Task: estimate the r2SCAN ΔSCF on r2SCAN+rVV10 geometries result for a surface Ga atom (bonded to 3 O, and to N of the adsorbate; 1.0 Å below the adsorbate-free surface's top heavy atom) beside the adsorbed product of the step O-H* + Ti(NMe2)4 → O-Ti(NMe2)3* + HNMe2 on amorphous InGaZnO4 with 6.9 OH groups/nm² (coverage 0.86 × 10¹⁴ cm⁻²) (remark: its lab check passed, but had no case like this; one small patch, and a learned potential made the glass; the surface is metastable, as it has a lower form; its calibration, in a metal, may not carry over; the product may have lower forms).
Answer: Ga 2p3/2 binding energy (referenced to the vacuum level of the adsorbate-free surface, calibrated to one measured line) 1121.91 eV